Computed values

HSE predicts that a B dopant on a Zn site in Sc2ZnSnN4 (Pm, no. 6) (1/4 substitution) has a calculated widest gap near the Fermi level of 1.736 eV and a calculated gap between filled and empty levels of 0.000 eV.
r²SCAN gives monoclinic FeCoNi4 (Pm) a density of states within about 0.4 eV of the Fermi level of 0.681 states/eV per atom, a spin polarisation near the Fermi level of -60.17 % and a largest spin moment on one atom of 3.092 μB.
GGA-PBEsol gives In substituting for Ga (next to 2 Co and 3 Ga) in LaCoGa6 (P4/mmm) (1 in 24) a substitution energy of 0.50 eV.
r²SCAN predicts that tetragonal TiNb2Ru3 (P4/mmm) has a lattice constant a of 3.065 Å, a lattice constant c of 9.767 Å, a density of 9.719 g/cm³, a mean distance to the nearest neighbour of 2.693 Å and a shortest distance between two atoms of 2.643 Å.
rVV10 predicts that a neutral native Sb interstitial (Sb_i) in monoclinic Sb8Te3 (C2/m) (33-atom supercell, Sb-rich conditions) has a defect formation energy of 1.94 eV.
HSE gives a neutral Sr antisite on the Ba site (Sr_Ba) in cubic BaSrCoWO6 (F-43m) (supercell of 40 atoms) (remark: not the ground state) a net spin moment of the cell of 12 μB and a largest spin moment on one atom of 2.734 μB.
HSE06+D3(BJ) gives a Sb substitutional on As (Sb_As) in monoclinic TeAsI (C2/m) (1/12 substitution) a calculated widest gap near the Fermi level of 1.006 eV and a calculated gap between filled and empty levels of 1.006 eV.
GGA-PBEsol predicts that a neutral Nb monovacancy (V_Nb) in a sheet of NbMoSe4 (supercell of 36 atoms) has a density of states within about 0.4 eV of the Fermi level of 0.522 states/eV per atom.